First-principles data

YAl3N4 [Cm], B_Y, chemically ordered alloy; DD-RSH-CAM; dNN(B–N) at q = +2 1.58 Å; off-centre displacement of the B atom at charge +2 0.34 Å; dNN(B–N) at q = +1 1.48 Å; off-centre displacement of the B atom at charge +1 0.62 Å; dNN(B–N) at q = 0 1.50 Å; off-centre displacement of the B atom at charge 0 0.57 Å
water attack on Si(GeH3)F2–H (molecular model of SiGe) with Si–H bond scission in the aqueous phase, 3 additional explicit water molecules, pure water, associative mechanism; ωB97M-V/SMD//B3LYP-D4 (remark: this method missed its lab check); Gibbs free energy of association of the separated reactants into the reactant complex at 25 °C 19.2 kJ mol⁻¹; Gibbs free energy of the first transition state (Si-O bond formation and 2 H transfers) relative to the separated reactants at 25 °C 49.9 kJ mol⁻¹; free energy ΔG of the reaction intermediate referenced to infinitely separated reactants (adduct, 25 °C) 27.8 kJ mol⁻¹; Gibbs free energy of TS2 (Si–H bond cleavage with H transfer) relative to the separated reactants at 25 °C 66.6 kJ mol⁻¹; ΔG of the product complex vs. separated reactants (25 °C) -83.1 kJ mol⁻¹
amorphous GaZnO_x (Ga/Zn = 1/1), O atom (bonded to 2 Ga and 1 Zn; 3.09 Å from the defect) at an O vacancy (charge 0; the missing O was bonded to 1 Ga and 3 Zn; nearest metals Zn at 1.5 Å, Ga at 1.7 Å, Zn at 1.8 Å, Zn at 2.5 Å and Ga at 3.3 Å); LAK on r²SCAN geometries (remark: such values missed their lab check; a learned potential made the glass); ¹⁷O quadrupole coupling constant (C_Q) -4.07 MHz
diamond-cubic Ge [Fd-3m], Zn on Ge's site, charge -2, no free-carrier scattering, 1e20 defects/cm³; HSE06 (partly with r²SCAN force constants) + T-matrix and Boltzmann transport (remark: the same calculation in r2SCAN missed its lab check on dopants that give free carriers); average inverse relaxation time for phonon-defect scattering at 0.5 THz (force-constant change ΔK only) 0.025 ns⁻¹; average inverse relaxation time for phonon-defect scattering at 1 THz (force-constant change ΔK only) 0.45 ns⁻¹; average inverse relaxation time for phonon-defect scattering at 1.5 THz (force-constant change ΔK only) 3.5 ns⁻¹; average inverse relaxation time for phonon-defect scattering at 2 THz (force-constant change ΔK only) 53 ns⁻¹; average inverse relaxation time for phonon-defect scattering at 3 THz (force-constant change ΔK only) 40 ns⁻¹; average inverse relaxation time for phonon-defect scattering at 4 THz (force-constant change ΔK only) 10 ns⁻¹
gaseous Co(iPrCp)2; PBE0-D3(BJ) (remark: a ground state's spin is unsure); shortest center-to-ligand Co-C distance 2.072 Å; maximum centre–ligand Co–C bond distance 2.134 Å; central Co atomic charge from intrinsic atomic orbitals 0.92 e; q_Bader(Co), central atom 0.74 e
gaseous [V(iPr)4]2; ωB97M-V//PBE0-D3(BJ) (remark: spin-contaminated; a ground state's spin is unsure); ground-state 2S+1 1
amorphous GaZnO_x (Ga/Zn = 5/1), O atom (bonded to 2 Ga and 1 Zn; 3.45 Å from the defect) at an O vacancy (charge +2; the missing O was bonded to 2 Ga and 1 Zn; nearest metals Ga at 2.0 Å, Zn at 2.4 Å, Ga at 2.9 Å, Ga at 3.0 Å and Ga at 3.1 Å); HSE06 on r²SCAN geometries (remark: such values missed their lab check; a learned potential made the glass; includes a lasting rearrangement of the glass); ¹⁷O quadrupole coupling constant (C_Q) 5.25 MHz
a-InGaZnO (In:Ga:Zn = 3:2:1), In atom (bonded to 6 O at 2.06 to 2.41 Å) (the lower in coupling of 2 such), quenched structure 2, no defects; r²SCAN with semicore states (remark: such values missed their lab check, which had only other elements; a learned potential made the glass); ¹¹⁵In NQCC (C_Q) -238 MHz
TiN [Fm-3m], vacancy-mediated migration of Cu, at a N lattice site with a paired N vacancy, rich limits bounded by the pure elements or by spontaneously forming vacancies, no competing compounds included; RPBE on r²SCAN geometries (remark: the same calculation in r2SCAN missed its lab check; diffusion in real samples may be far faster); Q with thermal equilibrium vacancies (Ti-rich limit) 2.53 eV; Q with thermal equilibrium vacancies (N-rich limit) 4.29 eV
wurtzite AlN [P63mc], Si on N's site, charge +2, spin 3/2, about C3v symmetry; r²SCAN on HSE06 geometries (remark: such values missed their lab check; not corrected for spin contamination; values under 150 MHz may be the supercell's); spin-spin contribution to the zero-field splitting D -65 MHz; unsigned ZFS E value (electron spin dipolar term only) 0.00 MHz
Si(100)-(2×1), with one F on each dimer atom, etch step (*Si)SnF3 + F2(g) → *SiF + SnF4(g) (F2 breaking the last Sn-Si back bond; once the site has reacted with 2 F2; Sn in place of the reacting Si atom), 1.18 nm² cell; r²SCAN+rVV10 (remark: may include the relief of strain in an etched pit); post-reaction outward dipole of the simulation cell minus that of the pre-reaction surface (any gas-phase product excluded) 0.21 e Å
WSi2 [I4/mmm]; DFT-r2SCAN; mean Bader charge on tungsten 0.10 e; mean Bader charge on silicon -0.05 e